Computed values

## magnesium nickel rhodium phosphide MgNi$_3$Rh$_3$P$_4$ [P$\bar{6}$m2]
r2SCAN results
magnetic moment per atom: 0.00 μ_B/atom

## RbZnBrCl2 [Pnma]
r2SCAN+rVV10 results
magnetic moment per atom: 0.00 μ_B/atom

## Ba$_3$FeMoTcO$_9$ [P4mm]
r2SCAN results
magnetic moment per atom: 0.03 μ_B/atom

## osmium monosilicide [F$\bar{4}$3m]
HSE06+D3 results
magnetic moment per atom: 0.00 μ_B/atom

## LaAsO4 [P6222]
r2SCAN0 results
magnetic moment per atom: 0.00 μ_B/atom

## LiCuBe6Al [I41md]
r2SCAN results
magnetic moment per atom: 0.00 μ_B/atom

## AlSi$_2$C$_2$N [P6$_3$mc]
r2SCAN results
magnetic moment per atom: 0.00 μ_B/atom

## Hf-Os-Hg compound Hf$_6$Os$_5$Hg [P4/mmm]
PBEsol results
magnetic moment per atom: 0.00 μ_B/atom

## Fe-Ni-Cu compound FeNi$_6$Cu [Fm$\bar{3}$m]
r2SCAN results
magnetic moment per atom: 0.85 μ_B/atom

## SbBr3 [Pnma]
r2SCAN+rVV10 results
magnetic moment per atom: 0.00 μ_B/atom

## hafnium tungstate [C2/c]
r2SCAN+U results
magnetic moment per atom: 0.00 μ_B/atom

## Ti4GeN2 [Cmcm]
r2SCAN results
magnetic moment per atom: 0.00 μ_B/atom

## Cs-Na-Bi compound Cs$_5$Na$_4$Bi [P4/m]
r2SCAN+rVV10 results
remark: the magnetic order is undecided
magnetic moment per atom: 0.19 μ_B/atom

## PdAg [P63/mmc]
r2SCAN results
magnetic moment per atom: 0.00 μ_B/atom

## Hf$_4$Te$_3$Se$_5$ [Pm]
r2SCAN results
magnetic moment per atom: 0.00 μ_B/atom

## CuGe$_3$Si [P$\bar{3}$m1]
r2SCAN results
magnetic moment per atom: 0.00 μ_B/atom